{"formula": "gaseous Mo(NHSiH2NHSiH2N(CH3)2)(N(CH3)2)3", "xc": "PBE0-D3(BJ)//ωB97X-D3(BJ)", "energy of the triplet relative to the singlet [kJ/mol]": 26.1}